Calculated properties

rhombohedral ordered In0.5Ga0.5AlSe3 (space group #146) | MACE-MPA-0+D3(BJ) (machine-learned potential) | bulk modulus 73 GPa
greenockite (CdS), +6.75% shear strain between [11-20] and [0001] | LDA | mean electron mass 0.11 m_e; vs experiment: unstrained CdS (wurtzite, P63mc): electron mass 0.21 m_e (300 K)